Q: What does r2SCAN give for rock salt AlN with Li on 16.7% of the cation sites and P on 16.7% of the cation sites (stress-free, one quasi-random Al32Li8P8N48 cell) (remark: the same calculation in HSE06 missed its lab check)?
A: The computed band gap (counting any defect levels) is 2.74 eV.

Q: What does r²SCAN+rVV10 with HSE06 band edges give for a Ta interstitial in cristobalite-like GeSe<sub>2</sub> in I-42d (dopant-favourable growth limit, μ_Ta − μ_Ta(elemental) = -1.97 eV) (remark: a lower state may be missing; an unsure finite-size correction; not checked against measurements)?
A: The formation energy with Fermi level at valence band top (charge +3) is 1.08 eV.